A Si atom (bonded to 2 O at 1.61 to 1.63 Å and 2 Si at 2.31 to 2.34 Å; bonded to the added O; 0.6 Å into the Si from the interface) at interstitial O (charge 0; 2.0 Å into the Si from the interface) in a stack of SiO₂/Si(110) was studied in HSE06 ΔSCF (remark: atoms' shifts narrowly missed their lab check; one small model of the interface; the frozen core made Si's shifts 12% too large in test molecules), where its core-level Si 2p binding-energy shift (relative to the mean line inside the Si without the defect) equals 1.42 eV.

Within HSE06 ΔSCF, a Si atom (bonded to 1 O at 1.67 Å, 1 C at 1.86 Å, 1 Si at 2.32 Å and 1 Ge at 2.33 Å; bonded to the added C; 0.7 Å into the Si0.75Ge0.25 from the Si0.75Ge0.25/SiO2 interface at the channel's upper face) at a Si dangling bond (backed by one Ge, one O and one Si) with added CH3 (charge 0; 0.2 Å into the amorphous SiO2 from the Si0.75Ge0.25/SiO2 interface at the channel's upper face) in a stack of HfO₂/SiO₂ bilayer on (001)-oriented Si₀.₇₅Ge₀.₂₅ epitaxially strained to the Si lattice (remark: atoms' shifts narrowly missed their lab check; one small model of the interface; the alloy is an ordered stand-in; the frozen core made Si's shifts 12% too large in test molecules) is found to have a core-level Si 2p binding-energy shift (relative to the mean line inside the Si0.75Ge0.25 without the defect) of 0.89 eV.

A Si atom (bonded to 3 O at 1.63 to 1.65 Å and 1 Si at 2.47 Å; 1.4 Å from the defect's centre; 5.9 Å into the amorphous SiO2 from the other interface) at an O vacancy (charge 0; 5.6 Å into the amorphous SiO2 from the interface) in a stack of SiO₂-capped Si₀.₇₅Ge₀.₂₅(001) pseudomorphically strained to silicon was studied in PBEsol ΔSCF on HSE06 geometries (remark: atoms' shifts narrowly missed their lab check; one small model of the interface; the alloy is an ordered stand-in; the frozen core made Si's shifts 12% too large in test molecules), where its core-level Si 2p binding-energy shift (relative to the same atom without the defect) equals -0.54 eV, its initial-state part of the Si 2p shift (relative to the same atom without the defect) equals -0.04 eV and its final-state (screening) part of the Si 2p shift (relative to the same atom without the defect) equals -0.50 eV.

Within PBEsol ΔSCF on HSE06 geometries, a Si atom (bonded to 1 H at 1.48 Å and 3 C at 1.88 Å; bonded to the added H; 0.8 Å into the 4H-SiC from the interface at the Si face (0001) of 4H-SiC) at an O vacancy with added 2 H (charge +2; 1.3 Å into the amorphous SiO2 from the interface at the Si face (0001) of 4H-SiC) in a stack of nitrided SiO₂ on the 4H-SiC{0001} faces (remark: atoms' shifts narrowly missed their lab check; one small model of the interface; the frozen core made Si's shifts 12% too large in test molecules) is found to have a core-level Si 2p binding-energy shift (relative to the mean line inside the 4H-SiC without the defect) of 0.65 eV, an initial-state part of the Si 2p shift (relative to the mean line inside the 4H-SiC without the defect) of 0.43 eV and a final-state (screening) part of the Si 2p shift (relative to the mean line inside the 4H-SiC without the defect) of 0.22 eV.